First-principles data

compound & system & theory & remark & Ga 1s BE shift (initial state only) vs. mean Ga BE of the defect-free film [eV] & Ga 1s binding energy shift in the initial-state approximation, relative to the same atom without the defect [eV] \\
\hline
a-InGaZnO4 (cooling rate 3 K/ps) & Ga atom (bonded to 5 O; 2.93 Å from the defect) at interstitial H (charge +1; as a hydroxyl; nearest metals Zn at 2.4 Å, Zn at 2.4 Å, In at 2.5 Å, Ga at 2.6 Å and Ga at 2.9 Å) & r²SCAN & not checked against measurements; a learned potential made the glass; includes a lasting rearrangement of the glass; without the cell's charged background, about 0.2 eV higher per unit of positive charge; with the core hole its sign may differ & 0.04 & 0.04 \\